DFT results

We ran PBEsol on HSE06 geometries on Ni at a substitutional site (Ni<sub>Si</sub>) in diamond cubic elemental silicon (charge -1, spin 1/2, about Cs symmetry, nucleus: Si with 1 Ni at 2.23 Å and 3 Si at 2.31 to 2.40 Å, 2.23 Å from the atom with the most spin) (remark: not the lowest state that a search found; the ground state is unsure; the isotropic part lacks core polarization) and found that its ²⁹Si isotropic hf coupling (A<sub>xx</sub> + A<sub>yy</sub> + A<sub>zz</sub>)/3 is 10.1 MHz and its silicon-29 dipolar hyperfine coupling constant (A∥ − A<sub>iso</sub>)/2 is 0.67 MHz.